DFT results

Mg2Cu4Al3 (Cmce, #64) | r2SCAN meta-GGA | Cu 3d orbital occupancy per atom 9.8 | Cu 3d-band center vs. E_F (occupied states) -3.64 eV | Al 3p orbital occupancy per atom 2.8 | Al 3p-band center vs. E_F (occupied states) -3.38 eV
C12H12N2O5S (P-1, #2) | r²SCAN+rVV10 | N 2p orbital occupancy per atom 3.4 | centre of gravity of the occupied N 2p states with respect to the top of the valence band -5.25 eV | S 3p orbital occupancy per atom 1.3 | centre of gravity of the occupied S 3p states with respect to the top of the valence band -6.28 eV
BaPuO3 (Pm-3m) | r²SCAN+U | O 2p orbital occupancy per atom 4.8 | centre of gravity of the occupied O 2p states with respect to the top of the valence band -2.96 eV
Bi2B8O15 (P21) | r2SCAN meta-GGA | O 2p orbital occupancy per atom 4.9 | centre of gravity of the occupied O 2p states with respect to the top of the valence band -3.48 eV
LaCoGeSi (P21/m, #11) | r2SCAN meta-GGA | La 5d orbital occupancy per atom 2.3 | La 5d-band center vs. E_F (occupied states) -2.74 eV | La 4f orbital occupancy per atom 0.2 | La 4f-band center vs. E_F (occupied states) -1.83 eV | Co 3d orbital occupancy per atom 8.0 | Co 3d-band center vs. E_F (occupied states) -1.95 eV
Ba2ZnF8 (C2/m) | r2SCAN meta-GGA | Ba 5p orbital occupancy per atom 5.9 | centre of gravity of the occupied Ba 5p states with respect to the top of the valence band -8.44 eV | Zn 3d orbital occupancy per atom 9.7 | centre of gravity of the occupied Zn 3d states with respect to the top of the valence band -4.73 eV | F 2p orbital occupancy per atom 5.6 | centre of gravity of the occupied F 2p states with respect to the top of the valence band -1.46 eV
Ca2Pd4GaAs3 (P-4m2) | r2SCAN meta-GGA | Pd 4d orbital occupancy per atom 9.3 | Pd 4d-band center vs. E_F (occupied states) -3.51 eV | Ga 4s orbital occupancy per atom 1.3 | Ga 4s-band center vs. E_F (occupied states) -6.44 eV | Ga 4p orbital occupancy per atom 2.2 | As 4s orbital occupancy per atom 1.7
Sc4PdCu2In (R-3m, #166) | r2SCAN meta-GGA | Sc 3d orbital occupancy per atom 1.9 | Sc 3d-band center vs. E_F (occupied states) -1.96 eV | Pd 4d orbital occupancy per atom 9.3 | Pd 4d-band center vs. E_F (occupied states) -3.85 eV | Cu 3d orbital occupancy per atom 9.7 | Cu 3d-band center vs. E_F (occupied states) -3.16 eV
PtIn3Ga3Ge2 (P-62m, #189) | r2SCAN meta-GGA | Ga 4s orbital occupancy per atom 1.2 | Ga 4s-band center vs. E_F (occupied states) -5.87 eV | Ga 4p orbital occupancy per atom 1.9 | Ga 4p-band center vs. E_F (occupied states) -4.44 eV | Ge 4s orbital occupancy per atom 1.4 | Ge 4s-band center vs. E_F (occupied states) -8.10 eV
C11H16Cu3N6OS3 (P-1, #2) | r²SCAN+rVV10 | Cu 3d orbital occupancy per atom 9.6 | centre of gravity of the occupied Cu 3d states with respect to the top of the valence band -2.08 eV | C 2p orbital occupancy per atom 2.7 | centre of gravity of the occupied C 2p states with respect to the top of the valence band -6.28 eV | O 2p orbital occupancy per atom 4.5 | centre of gravity of the occupied O 2p states with respect to the top of the valence band -5.21 eV
PdCuZn2 (Fm-3m, #225) | r2SCAN meta-GGA | Pd 4d orbital occupancy per atom 9.6 | Pd 4d-band center vs. E_F (occupied states) -3.49 eV | Cu 3d orbital occupancy per atom 9.8 | Cu 3d-band center vs. E_F (occupied states) -3.18 eV | Zn 3d orbital occupancy per atom 10 | Zn 3d-band center vs. E_F (occupied states) -7.59 eV
K2CoCl2F2 (C2/m, #12) | r²SCAN+U | F 2p orbital occupancy per atom 5.8 | centre of gravity of the occupied F 2p states with respect to the top of the valence band -2.89 eV
SrMgAu (P4/nmm, #129) | r2SCAN meta-GGA | Au 5d orbital occupancy per atom 9.9 | Au 5d-band center vs. E_F (occupied states) -4.86 eV
Ag2Au6Sb (Cmmm, #65) | r2SCAN meta-GGA | Ag 4d orbital occupancy per atom 9.9 | Ag 4d-band center vs. E_F (occupied states) -4.31 eV | Au 5d orbital occupancy per atom 9.8 | Au 5d-band center vs. E_F (occupied states) -4.26 eV | Sb 5s orbital occupancy per atom 1.8 | Sb 5s-band center vs. E_F (occupied states) -9.64 eV
RbAgCdTe2 (I-4m2) | r²SCAN+rVV10 | Te 5s orbital occupancy per atom 1.9 | centre of gravity of the occupied Te 5s states with respect to the top of the valence band -10.79 eV | Te 5p orbital occupancy per atom 5.0 | centre of gravity of the occupied Te 5p states with respect to the top of the valence band -2.12 eV
NbNi15Cu4 (P4/mmm) | r2SCAN meta-GGA | Nb 4d orbital occupancy per atom 4.4 | Nb 4d-band center vs. E_F (occupied states) -3.57 eV | Ni 3d orbital occupancy per atom 8.8 | Ni 3d-band center vs. E_F (occupied states) -2.01 eV | Cu 3d orbital occupancy per atom 9.7 | Cu 3d-band center vs. E_F (occupied states) -3.02 eV